Simulation summary

1. amorphous Ga2O3, O atom (of those within 4 Å) whose 1s level changes most at an O vacancy (charge +2): r²SCAN with half a core hole (remark: such values missed their lab check; a learned potential made the glass; some sites aren't minima in HSE06; some sites include a lasting rearrangement of the glass) average shift in the center of gravity of the O K-edge absorption spectrum relative to the same atom without the defect (16 sites) -0.13 eV, O K-edge absorption centroid shift relative to the same atom without the defect, minimum over 16 sites -0.50 eV, shift in the center of gravity of the O K-edge absorption spectrum relative to the same atom in the defect-free structure, highest value among 16 sites 0.65 eV, O K-edge NEXAFS centroid shift scatter (1σ, N = 16 sites) 0.33 eV